First-principles data

Calculations on the CsCl-type NiAl Σ3 (111)[1-10] symmetric tilt boundary with Mo replacing Al (1.76 solute atoms per nm²) with DFT (r2SCAN) yield a shortest Mo-Ni distance of 2.59 Å, a shortest Mo-Al distance of 2.94 Å, a Bader charge of the Mo solute of 0.56 e and an expansion normal to the boundary, relative to the clean one of 0.03 Å.